crystal & system & method & remark & result \\
\hline
Co in hcp Ru at the symmetric tilt grain boundary with boundary plane (10$\bar{1}$2) and rotation axis [1$\bar{2}$10] & substituting for Ru 1.3 Å from the boundary plane, one solute atom per 0.69 nm² & DFT-r2SCAN & this method missed its lab check & energy change on moving the solute from a substitutional site in bulk Ru to the segregation site -0.17 eV \\
the reaction CH3NH* → CH3N* + H* on Si-terminated tetragonal MoSi2(112) & - & rev-vdW-DF2 & not checked against measurements & energy of reaction with all species adsorbed separately -0.17 eV \\